Q: What does DFT-r2SCAN give for ThCr2Si2-type BaRh2As2 in I4/mmm (r2SCAN structure)?
A: The ballistic conductance per unit area across the (001) plane is 0.432 ×10¹⁵ S/m², the ballistic conductance per unit area across the (100) plane is 0.511 ×10¹⁵ S/m², the ballistic conductance per unit area across the (110) plane is 0.539 ×10¹⁵ S/m², the ballistic conductance per unit area across the (101) plane is 0.516 ×10¹⁵ S/m² and the ballistic conductance per unit area across the (111) plane is 0.540 ×10¹⁵ S/m².

Q: What does r²SCAN + SOC give for Cr3Si-type Nb3Al (remark: not checked against measurements; the lattice has imaginary phonons at 295 K in one or more functionals)?
A: The ballistic conductance per unit area across the (001) plane is 0.884 ×10¹⁵ S/m², the ballistic conductance per unit area across the (110) plane is 0.938 ×10¹⁵ S/m², the ballistic conductance per unit area across the (111) plane is 0.950 ×10¹⁵ S/m² and the ballistic conductance per area, mean over all planes is 0.930 ×10¹⁵ S/m².